First-principles data

Crystal	Space group	Case	Theory	Remark	Result
H-covered diamond(111) with one H per top C site	-	ordered monolayer of the alkene C8H8 (C-H* + R-CH=CH2 → C-CH2CH2R*, R = phenyl), packing density 4.56 molecules/nm², 2 per supercell	BEEF-vdW on rev-vdW-DF2 geometries	not checked against measurements	ΔE_rxn per molecule (vs uncoated surface + gas, negative if favourable) -0.13 eV
Al3N4Y	#8	Ag on the Al site, alloy with ordered site occupancy, 2a crystallographic site with 4 adjacent nitrogen atoms, 1.96 Å away on average	r²SCAN	-	nearest-neighbour Ag–N distance, charge state -1 2.25 Å; silver displacement from the lattice site in the -1 charge state 0.07 Å; nearest-neighbour Ag–N distance, charge state -2 2.28 Å; silver displacement from the lattice site in the -2 charge state 0.15 Å
(0001)-oriented beta-Si3N4 with surface concentrations of 6.0 NH2/nm2 and 6.0 NH/nm2	-	reaction N-H* + N-Zr(C5H5)(NMe2)2* → (N)2Zr(C5H5)(NMe2)* + HNMe2 (later ligand exchange; following N-H* + ZrCp(NMe2)3 → N-Zr(C5H5)(NMe2)2* + HNMe2; the grafted Zr is bonded to one NH of the surface), calculated in a cell of 1.50 square nanometers	r²SCAN+rVV10	-	calculated initial band gap Eg of the thin slab with its surface states 3.57 eV
clean GaAs(110)	-	surface Ga atom (bonded to 3 As, and to N of the adsorbate; 0.2 Å below the adsorbate-free surface's top heavy atom) beside the adsorbed product of the step N2H4 → NHNH2* + H* (N2H4 dissociates at a bond to H), adsorption density 0.74 nm⁻²	PBEsol ΔSCF on r²SCAN+rVV10 geometries	its lab check passed, but had no case like this; the product may have lower forms	EB(Ga 2p3/2) − EB(substrate Ga 2p3/2) -0.04 eV
(001) facet of monoclinic-phase HfO2, fluorinated to 7.6 bridging F per nm²	-	C atom (bonded to O and Mo; one of 6 alike) of intact adsorbed Mo(CO)6, adsorption density 0.95 nm⁻²	r²SCAN ΔSCF on r²SCAN+rVV10 geometries	not checked against measurements; one of several forms of this termination; the surface is metastable, as it has a lower form	C 1s CLS relative to the C bonded to O and Mo in gas-phase molybdenum hexacarbonyl 0.18 eV; initial-state part of the C 1s shift (relative to C bonded to O and Mo in gaseous hexacarbonylmolybdenum) 1.03 eV; final-state (screening) part of the C 1s shift (relative to C bonded to O and Mo in gaseous hexacarbonylmolybdenum) -0.85 eV
a single Co adatom on Mo(110) with Ge in a quarter of its top layer	-	-	r²SCAN+rVV10	this method missed its lab check on metal adatoms; the added element's arrangement is assumed	energy of adsorption from the free atom (negative for stable adsorption) -3.783 eV
wet-etch step in which aqueous F⁻ breaks the Ge-O bond of the GeO2 cluster model Ge(OGeH3)2(OH)-OGeH3	-	explicit solvation by 3 further H2O, 1 mol dm⁻³ etchant, by an associative mechanism	LC-ωPBE-D3(BJ)/SMD//B3LYP-D4	this method missed its lab check	product-complex free energy at 25 °C, referenced to the free reactants 30.7 kJ/mol
(Y, Al) co-substituted perovskite BaTiO3 (3 Y on Ba sites and 3 Al on Ti sites per 8 formula units)	-	SG P1, 1 SQS cell, unstressed, pc axes a ≤ b ≤ c	GGA-PBEsol	not checked against measurements	a-axis length 3.872 Å; cell length b 3.885 Å; cell length c 3.901 Å; volume per f.u. 58.68 Å³
single Ti adatom on clean NiAl(110)	-	-	transition-state theory on rev-vdW-DF2 with r²SCAN+rVV10's prefactor	the same calculation in r2SCAN+rVV10 missed its lab check on barriers	single-path hopping rate in the most favourable direction at 25 °C 130000 s⁻¹; single-path hopping rate in the most favourable direction at 100 °C 5e+06 s⁻¹; single-path hopping rate in the most favourable direction at 250 °C 3.1e+08 s⁻¹; single-path hopping rate in the most favourable direction at 400 °C 3e+09 s⁻¹
the reaction CHC(O)CCO* → CHC(C)O* + CO* on Ir(100)	-	-	optB88-vdW//rev-vdW-DF2	not checked against measurements	energy change of the surface reaction, each species adsorbed on its own -0.84 eV
TS of the ligand exchange WO(CH3)3F(g) + Al(CH3)3(g) → WO(CH3)4(g) + Al(CH3)2F(g)	-	singlet channel, step 2 out of 2	ωB97X-D3(BJ)	-	d(Al–F) for the bond formed by the reaction 1.68 Å; Al–F Mayer BO (bond made in the reaction) 0.99
In-Ga-Zn oxide (amorphous, 1:1:2 metal atomic ratio)	-	O atom (bonded to 3 In and 1 Zn; 2.78 Å from the defect) at an O vacancy (charge +2; the missing O was bonded to 2 In and 2 Zn; nearest metals Zn at 2.3 Å, In at 2.3 Å, In at 2.3 Å, Zn at 2.8 Å and Zn at 3.2 Å)	r²SCAN	not checked against measurements; a learned potential made the glass; without the cell's charged background, about 0.2 eV higher per unit of positive charge; with the core hole its sign may differ	initial-state O 1s core-level shift (CLS) from the mean O binding energy in the defect-free film 0.45 eV; O 1s BE shift (initial state only, same atom, defective minus pristine) 0.80 eV
wurtzite AlN	#186	H at an interstitial site complexed with Sc on the Al site, charge 0, spin 1/2, about Cs symmetry, nucleus: Sc with 1 H at 2.03 Å and 4 N at 2.05 to 2.11 Å, part of the defect, 2.03 Å from the atom with the most spin	PBEsol on HSE06 geometries	this charge is never the stable one	spin density integrated over the atom's Voronoi cell 0.032 electrons
InF3 + CH3SH → In(CH3S)F2 + HF (gas-phase protonolysis)	-	-	CCSD(T)//ωB97X-D3(BJ)	the same calculation in ωB97M-V missed its lab check on activation energies; the saddle lies below the separated products; its basis overbinds saddles with such heavy atoms, so the barrier is probably too low	enthalpic barrier at 298 K from infinitely separated reactants along the singlet reaction path -65.6 kJ/mol
reaction Rh(hfac)(CO)2* → Rh(hfac)(CO)* + CO* on Rh(111) precovered with 5.7 NH per nm²	-	1.57 nm² cell, hfac: hexafluoroacetylacetonate	rev-vdW-DF2	this method missed its lab check on clean surfaces' barriers	forward activation barrier from the adsorbed reactant 0.32 eV; ETS relative to the gas-phase reactant -2.44 eV; TS energy shift, covered minus clean surface, gas-referenced 0.54 eV
MgSe8Zn7	#216	Bi on the Mg site, atomically ordered alloy	r²SCAN	-	nearest-neighbour Bi–Se distance, charge state +1 2.78 Å; bismuth displacement from the lattice site in the +1 charge state 0.05 Å; nearest-neighbour Bi–Se distance, charge state 0 2.77 Å; bismuth displacement from the lattice site in the 0 charge state 0.75 Å